Simulation summary

At the r²SCAN on HSE06 geometries level, N in an interstitial position in 4H-carborundum (4H polytype, charge 0, spin 1/2, about Cs symmetry, nucleus: C with 4 Si at 1.84 to 1.89 Å, 3.83 Å from the atom with the most spin) (remark: in a test radical the isotropic part was over 25% off the all-electron value) shows an isotropic ¹³C hyperfine coupling a of 13.8 MHz and an axial ¹³C hyperfine coupling b (A∥ = a + 2b) of 1.79 MHz.